Simulation summary

Ac$_2$MgFeO$_6$ (space group C2/m) by r2SCAN+U -> mean atomic volume 12.4 Å^3/atom
KLuHgF$_6$ (space group P$\bar{6}$) by r²SCAN -> mass density 7.37 g/cc, ΔE vs. competing phases 9 meV atom⁻¹, E$_{coh}$ 4.36 eV/atom
LiCd2InS4 (space group Cm) by HSE -> formation enthalpy -0.90 eV/atom
Ca$_3$BiI$_3$ (space group Pm$\bar{3}$m) by GGA-PBE -> mass density 4.41 g/cc, ΔE vs. competing phases 16 meV atom⁻¹, E$_{coh}$ 3.11 eV/atom